Computed values

| crystal | symmetry | system | functional | remark | result |
|---|---|---|---|---|---|
| Cu2 S1 Si1 Te3 Zn1 | No. 8 | Al-for-Zn substitution | DFT-HSE06 | - | transition level above valence band (+1/0) 1.08 eV; transition level below conduction band (+1/0) 0.02 eV |
| cubic Sc₂O₃ | - | Mg-for-Sc substitution | PBE0 | - | transition level above valence band (0/-1) 1.08 eV |
| La5 N1 O2 S4 | No. 12 | Pm-for-La substitution, lattice site 4i, frac. coords [0.08, 0, 0.59] | r2SCAN with HSE06 band edges | 4f levels left out | transition level above valence band (+1/0) 0.19 eV; transition level below conduction band (+1/0) 2.08 eV |
| chalcopyrite ZnSiSb₂ | - | Al-for-Zn substitution | DFT-HSE06 | - | transition level above valence band (+1/0) 1.16 eV; transition level below conduction band (+1/0) 0.01 eV |
| BiS2 | C2/m | Br on S's site, site 4i at 0.16 0 0.84 | r2SCAN+rVV10 with HSE06 band edges | - | transition level above valence band (+1/-1) 1.27 eV; transition level below conduction band (+1/-1) 0.42 eV |
| As1 P1 Rb2 Zn2 | No. 187 | Cr-for-Zn substitution, Wyckoff position 1c at (1/3, 2/3, 0) | r2SCAN+rVV10 with HSE06 band edges | further charges may be stable | transition level above valence band (0/-1) 1.01 eV; transition level below conduction band (0/-1) 0.17 eV |
| m-HfO₂ | - | Sr-for-Hf substitution adjacent to a Zr-for-Hf substitution | DFT-HSE06 | the host may rearrange around Sr_Hf–Zr_Hf(+2); the host may rearrange around Sr_Hf–Zr_Hf(+1) | transition level above valence band (+2/+1) 0.28 eV; transition level below conduction band (+2/+1) 5.41 eV |
| Cd4 Se5 Zn1 | No. 160 | Fe-for-Zn substitution | DFT-HSE06 | - | transition level above valence band (+1/0) 0.16 eV; transition level below conduction band (+1/0) 1.41 eV |